Task: estimate the ωB97M-V/SMD//B3LYP-D4 with 12 explicit outer waters and a learned potential's vibrations result for the aqueous conversion of [Hg(NH2OH)2(H2O)2]²⁺ (square planar, singlet, ligand bound by 2 amine N, protonated at O on N ×2) to [Hg(NH2OH)2(H2O)2]²⁺ (seesaw, singlet, ligand bound by 2 amine N, protonated at O on N ×2) (ligand, in any protonation state: hydroxylamine) (remark: not checked against measurements; unsure by about 10 kJ/mol).
Answer: standard Gibbs free energy change at 25 °C 6.0 kJ mol⁻¹

Task: estimate the HSE06 result for Ru on N's site in free-standing monolayer h-BN (remark: such sites, shapes and spins missed their lab check).
Answer: overall spin moment when the charge is +1 2 μ_B, nearest-neighbour Ru–B distance in charge state +1 2.01 Å, Ru Bader charge, charge state +1 -0.15 e, overall spin moment when the charge is 0 1 μ_B, nearest-neighbour Ru–B distance in charge state 0 1.98 Å and Ru Bader charge, charge state 0 -0.46 e

Task: estimate the r2SCAN on r2SCAN+rVV10 geometries result for an isolated slab with 5 metal-atom layers built from bulk P42/nmc HfO<sub>2</sub> in the (101) orientation (Miller indices referred to a 3.6 × 3.6 × 5.2 Å cell, NH substituted for O, 4 per 45 Å² surface cell on each side) (remark: not checked against measurements; the bare film is only metastable; it may have no barrier to the lower form; only metastable).
Answer: ΔE<sub>rxn</sub> of the bare slab with NH<sub>3</sub>, evolving H<sub>2</sub>O, per O exchanged for NH (negative if exothermic) 1.141 eV

Task: estimate the HSE06-D3(BJ)//r2SCAN+rVV10 result for the reaction Si(SiH3)4(g) → Si(SiH3)3* + SiH3* (dissociative adsorption) at neighbouring atoms of two dimers in one row (bare Si and bare Si) on otherwise H-covered Si(001)-2×1 (2.36 nm² cell) (remark: not checked against measurements).
Answer: energy of adsorption before reaction, with negative values for bound states -0.94 eV and energy of reaction, from isolated reactants to product -3.25 eV

Task: estimate the harmonic transition-state theory on RPBE//rev-vdW-DF2 result for the reaction Co(iPr-dad)2* → Co(iPr-dad)* + iPr-dad* on Co/Si-terminated CoSi(100) precovered with 0.6 iPr-dad per nm² (1.56 nm² cell, iPr-dad: 1,4-diisopropyl-1,4-diazabutadiene) (remark: close to its periodic image, so may depend on the cell's size; a lower path may have been missed; only an estimate, as no saddle converged; may be too fast, as any rise to the separated fragments isn't counted; the reactant is unbound in this method, so this means little).
Answer: log10 k<sub>f</sub>(200 °C) in s⁻¹ -19.6, log10 k<sub>f</sub>(300 °C) in s⁻¹ -14.1 and log10 k<sub>f</sub>(400 °C) in s⁻¹ -10.2

Q: What does binary-encounter-Bethe (BEB) theory on Hartree-Fock orbitals with an ωB97M-V threshold give for gaseous BMe2(CH2SiMe3) (name: dimethyl(trimethylsilylmethyl)borane) (remark: not checked against measurements)?
A: The electron kinetic energy at the ionisation cross-section peak (E<sub>peak</sub>) is 72 eV.

Q: What does rev-vdW-DF2 give for the elementary step SiH(CH<sub>3</sub>)<sub>3</sub>* → Si(CH<sub>3</sub>)<sub>3</sub>* + H* on Mo(110) precovered with 2.3 cyclopentadienyl groups per nm² (slab area 1.75 × 10⁻¹⁴ cm² per cell) (remark: this method missed its lab check on clean surfaces' barriers; an adsorbed state may be short-lived)?
A: The E<sub>TS</sub> − E<sub>IS</sub>, with the adsorbed reactant as initial state is 0.08 eV.

Task: estimate the r2SCAN-D4//ωB97X-D3(BJ) result for the gas-phase conversion of W(OH)3Br2 to W(OH)4Br via protonolysis by H2O with release of HBr (remark: the same calculation in ωB97M-V missed its lab check on activation energies; strong spin-orbit coupling is left out).
Answer: doublet-path TS enthalpy at 298 K, elementary step 2 of 2, from separated reactants -22.7 kJ mol⁻¹

Task: estimate the r2SCAN result for an O atom (bonded to 2 In and 1 Ga; 3.13 Å from the defect) at an O vacancy (charge 0; the missing O was bonded to 2 In and 1 Ga; nearest metals In at 1.5 Å, In at 1.8 Å, Ga at 2.2 Å, In at 3.6 Å and Ga at 3.7 Å) in amorphous In-Ga-Zn oxide (In:Ga:Zn = 3:2:1) (remark: such values missed their lab check; a learned potential made the glass; the structure isn't a minimum in HSE06).
Answer: C_Q (e²qQ/h) of ¹⁷O 5.41 MHz and EFG tensor asymmetry 0.16

Q: What does HSE06 (partly with r2SCAN force constants) + T-matrix and Boltzmann transport give for a vacant O lattice site in indium gallium zinc oxide (ZnInGaO<sub>4</sub>) in R3m (ordered structure, O site coordinated by 1 Ga and 3 In, neutral charge state, defect concentration 1×10²⁰ cm⁻³, 300 K, RTA) (remark: the same calculation in r2SCAN missed its lab check; the real, disordered material conducts heat much less well; a lower structure may have been missed; this charge state may not be the stable one)?
A: The cutoff phonon mean free path for 50% accumulation of κ<sub>lat</sub> is 180 nm.

Task: estimate the HSE06 result for F on O's site in amorphous In-Ga-Zn oxide (In:Ga:Zn = 3:1:2) (mean over sites) (remark: a learned potential made the glass; not checked against measurements; a lower hop is often missed; one hop doesn't show how mobile it is; the sites that gave a value needn't be typical).
Answer: minimum migration barrier for a single F hop in the +1 charge state 1.17 eV

Task: estimate the optB88-vdW//rev-vdW-DF2 result for the reaction Ru(acac)3* → Ru(CH<sub>3</sub>C(O)CHC(CH<sub>2</sub>)O)(acac)2* + H* on Ru(10-15) predosed with 5.9 Si per nm² (1.69 nm² cell, acac: acetylacetonate) (remark: the same calculation in rev-vdW-DF2 missed its lab check on clean surfaces' barriers).
Answer: E<sub>TS</sub> − E<sub>IS</sub>, with the adsorbed reactant as initial state 0.38 eV and apparent activation energy relative to the gas-phase reactant -1.62 eV

Q: What does HISS give for iron incorporated on the zirconium sublattice (FeZr) in monoclinic zirconium dioxide in P2<sub>1</sub>/c (μ<sub>tot</sub>(q = +2) = 6 μB, μ<sub>tot</sub>(q = +1) = 5 μB) (remark: such values missed their lab check)?
A: The FWHM at 0 K of the luminescence from electron capture by a centre of charge +2 is 0.60 eV.

Task: estimate the HSE06 result for the vacancy–silicon complex (VAl–SiAl) in rhombohedral LAO (ground-state structure at each charge state q) (remark: rough, as the host's stress is far from linear; not checked against measurements).
Answer: change in charged-state formation energy at E<sub>F</sub> = VBM, q = -2, hydrostatic ΔV/V = -1.5% 65 meV, change in charged-state formation energy at E<sub>F</sub> = VBM, q = -2, hydrostatic ΔV/V = +1.5% -80 meV, change in defect formation energy at +2% biaxial strain in the (001) plane for charge state -2, with the Fermi level at the VBM -414 meV, change in defect formation energy at -1% strain under uniaxial stress along [100] for charge state -2, most favorable orientation, Fermi level at the VBM -157 meV and change in defect formation energy at +1% strain under uniaxial stress along [100] for charge state -2, most favorable orientation, Fermi level at the VBM -92 meV

Task: estimate the HSE06-D3(BJ)//r2SCAN+rVV10 with a CCSD(T) cluster correction result for the etch step (*O)2SiF2 + HF(g) + iPrOH(g) → (*O)SiF3 + *OH + CH3(CH(CH3)(OH))(g) (HF breaking the Si-O back bond, with iPrOH as the proton's relay; once the site has reacted with 1 HF) on a-SiO<sub>2</sub> surface with OH coverage of 4.1 nm⁻² (cleavage of the 1.61 Å bond of the Si initially coordinated by F at 1.57 and 1.58 Å and O at 1.60 and 1.61 Å, cell area 1.45 nm²) (remark: r2SCAN+rVV10 missed its lab check on barriers; one patch of a glass that a learned potential made; one site of one small amorphous model; the surface is metastable, as it has a lower form).
Answer: E(TS) − E(adsorbed reactants) 0.71 eV and effective activation energy E<sub>a</sub>,eff (largest rise from any state to any subsequent state, desorption included) 1.00 eV

Task: estimate the r2SCAN+rVV10 on rescaled PBEsol geometries result for a foreign W atom on the (111) crystal face of iridium (Ir) in Fm-3m (unreconstructed stepped (332) slab, type-B close-packed step edge with a triangular microfacet, terraces 12.5 Å across, 8.1 Å of step per W atom) (remark: this method missed its lab check).
Answer: step-edge binding energy E<sub>b</sub> (most favourable terrace site to most favourable step site, positive for attraction to the step) 0.46 eV, step energy change Δβ per unit length (W moved from terrace to step) -56 meV/Å, log10 enrichment factor of the preferred step site over the preferred terrace site from dilute-limit Boltzmann statistics at 25 °C 7.8, log10 enrichment factor of the preferred step site over the preferred terrace site from dilute-limit Boltzmann statistics at 200 °C 4.9 and log10 enrichment factor of the preferred step site over the preferred terrace site from dilute-limit Boltzmann statistics at 400 °C 3.4

Task: estimate the RPBE on rescaled r2SCAN geometries result for F bound to the Ni vacancy in Ni-Al compound Ni<sub>2</sub>Al<sub>3</sub> in P-3m1 (F adjacent to 2 Al) (remark: not checked against measurements).
Answer: E<sub>b</sub> of interstitial F to the vacancy (no ZPE, E<sub>b</sub> > 0 for attraction) 0.93 eV and zero-point-corrected vacancy binding energy E<sub>bind</sub> of interstitial F (ZPE from r2SCAN, positive when binding is favorable) 0.93 eV

Q: What does PBEsol ΔSCF on r2SCAN+rVV10 geometries give for a surface Pt atom (bonded to 9 Pt, and to O of the adsorbate; 0.1 Å above the adsorbate-free surface's top heavy atom) beside the adsorbed product of the step AlMe2(OiPr) → AlMe(OiPr)* + Me* on bare Pt(111) (coverage 0.94 per nm²) (remark: its lab check passed, but had no case like this; the program warned about the relaxation's electronic state; the product may have lower forms)?
A: The binding energy of the Pt 4f7/2 photoemission line (zero at the Fermi level, calibrated using one measured line) is 71.06 eV and the Pt 4f7/2 core-level shift with respect to the substrate line is 0.00 eV.

Task: estimate the r2SCAN result for Ga on Ti's site in amorphous Ru50Ti50 (mean over sites) (remark: a learned potential made the glass).
Answer: Bader effective charge of Ga, positive for electron loss -0.03 e, volume enclosed by the zero-flux surfaces around Ga 13.9 Å3, magnetic moment of Ga 0 μ_B and nearest-neighbor distance of Ga 2.56 Å

Q: What does HSE06 on r2SCAN geometries give for a Ga atom (bonded to 4 O; 3.09 Å from the defect) at interstitial H (charge -1; as a hydroxyl; nearest metals Zn at 2.2 Å, Ga at 2.2 Å, In at 2.7 Å, Zn at 2.8 Å and Ga at 3.1 Å) in amorphous In-Ga-Zn-O (In:Ga:Zn = 1:2:1) (remark: such values missed their lab check; a learned potential made the glass; metals trap two of the electrons, and in HSE06 such forms are almost never as stable as charge +1)?
A: The ⁷¹Ga quadrupolar coupling constant C_Q is 9.2 MHz.

Q: What does HSE06 on r2SCAN geometries give for Ge dissolved interstitially in a-Si:H with 10% H (charge state +2, E<sub>F</sub> at midgap, averaged over the lowest-energy site of each cell) (remark: not checked against measurements; a learned potential made the glass; charge or spin leaves the guest in some cells)?
A: The insertion energy relative to an isolated Ge atom is -3.02 eV.

Task: estimate the HSE06 result for the vacancy–zinc complex (VO–ZnAl) in alpha-aluminum oxide (charge +2, spin 1/2, about C1 symmetry, nucleus: Zn with 5 O at 1.90 to 2.01 Å, part of the defect, 2.0 Å from the atom with the most spin).
Answer: zinc-67 nuclear quadrupole coupling constant (NQCC) 7.34 MHz, asymmetry parameter of the electric-field-gradient (EFG) tensor 0.40, Voronoi atomic spin population ρ 0.118 electrons, PAW-sphere s spin population of the atom -0.026 electrons, atomic p spin population ρ<sub>p</sub> (PAW sphere) -0.022 electrons and d-orbital spin population in the atom's PAW sphere 0.175 electrons

Q: What does HSE06 ΔSCF on r2SCAN+rVV10 geometries give for a C atom (bonded to 3 H and C; one of 2 alike) of intact adsorbed acetylacetone (enol) on bare anatase TiO2(101) (coverage 0.86 per nm²) (remark: not checked against measurements)?
A: The C 1s BE shift relative to the free Hacac molecule (C bonded to 3 H and C), 2-atom average is -0.19 eV.

Q: What does RPBE//rev-vdW-DF2 give for the formation of SiN(CH<sub>3</sub>)<sub>2</sub>* and an adsorbed bromine atom from SiBrN(CH<sub>3</sub>)<sub>2</sub>* on silicon-terminated C49-type TiSi<sub>2</sub>(021) (Miller indices for a < c < b)?
A: The E<sub>TS</sub> − E<sub>IS</sub>, with the adsorbed reactant as initial state is 0.30 eV.